DFT results

Within HSE06, ordered AlAs0.4Sb0.6 (No. 160) is found to have a formation energy of -0.38 eV atom⁻¹.

Within BEEF-vdW, CoFe2Mn (No. 166) is found to have a formation energy of 0.16 eV atom⁻¹.

Al3Mo (No. 194) was studied in rSCAN, where its formation energy equals -0.17 eV atom⁻¹.

CuGa3P2Te2 (P-4m2) was studied in WC, where its formation energy equals -0.24 eV atom⁻¹.

LiNaSe (No. 129) was studied in HSE06, where its formation energy equals -1.30 eV atom⁻¹.

Within PET-OMat-S (machine-learned potential), In5Li (No. 123) is found to have a formation energy of -0.09 eV atom⁻¹.

ordered GaP0.6As0.4 (No. 8) was studied in r²SCAN, where its formation energy equals -0.49 eV atom⁻¹.

AlCuHfNi (No. 216) was studied in MACE-MPA-0 (machine-learned potential), where its formation energy equals -0.49 eV atom⁻¹.

Ca2CuIrN2 (No. 47) was studied in MS1 (remark: doubtful: it includes the strain energy of another functional's geometry), where its formation energy equals -0.48 eV atom⁻¹.

Within PBEsol, O4PbSi (No. 17) is found to have a formation energy of -1.68 eV atom⁻¹.

Within RPA@r²SCAN, AlGeTa4 (No. 97) is found to have a formation energy of -0.30 eV atom⁻¹.

Within MS2, AuNb (No. 123) is found to have a formation energy of -0.18 eV atom⁻¹.

GeSi7Ti2W2 (No. 99) was studied in HSE06, where its formation energy equals -0.33 eV atom⁻¹.

Na2PbSe2O8 (R-3m) was studied in MACE-MPA-0 (machine-learned potential), where its formation energy equals -1.29 eV atom⁻¹.

ordered K0.5Na0.5F (No. 166) was studied in r²SCAN, where its formation energy equals -2.61 eV atom⁻¹.

Ag2Ga2SSeTe2 (No. 5) was studied in r²SCAN, where its formation energy equals -0.44 eV atom⁻¹.

AuNb6Ru (No. 200) was studied in HSE06, where its formation energy equals -0.23 eV atom⁻¹.

Within PBEsol, CdPb3SeTe3 (No. 38) is found to have a formation energy of -0.36 eV atom⁻¹.

Within PBEsol, Hf2O8Sr2Zr (No. 12) is found to have a formation energy of -3.38 eV atom⁻¹.

Within r²SCAN, GeNbPt (No. 186) is found to have a formation energy of -0.49 eV atom⁻¹.

Within PET-MAD-S 1.6 (machine-learned potential), Ta3NbN4 (P-6m2) is found to have a formation energy of -1.36 eV atom⁻¹.

Within SevenNet-l3i5 (machine-learned potential), Al2BaLaO6 (No. 225) is found to have a formation energy of -2.88 eV atom⁻¹.

Al3InSb6Sc2 (No. 6) was studied in r²SCAN+SOC (remark: doubtful: it includes the strain energy of another functional's geometry), where its formation energy equals -0.31 eV atom⁻¹.

In2SnGeSe4 (P2/m) was studied in r²SCAN, where its formation energy equals -0.38 eV atom⁻¹.

Within MACE-MPA-0 (machine-learned potential), CsSnCl3 (I4/mcm) is found to have a formation energy of -1.57 eV atom⁻¹.

GaS2Sb3Se2Te2 (No. 8) was studied in PET-OMAD-S+D3(BJ) (machine-learned potential), where its formation energy equals -0.28 eV atom⁻¹.

Within SG4, Cu8Ga (I4/mmm) is found to have a formation energy of -0.06 eV atom⁻¹.

BrIORb4 (No. 107) was studied in PBEsol, where its formation energy equals -1.44 eV atom⁻¹.

Within OFR2, O6Pd2PtTc (No. 65) is found to have a formation energy of -0.71 eV atom⁻¹.

Within LDA, Rh2ScSi2 (No. 139) is found to have a formation energy of -1.08 eV atom⁻¹.

NaBiZr2O6 (R3) was studied in r²SCAN (remark: doubtful: two programs disagree under PBEsol), where its formation energy equals -2.82 eV atom⁻¹.

AlCdIr2 (No. 123) was studied in HSE06, where its formation energy equals -0.54 eV atom⁻¹.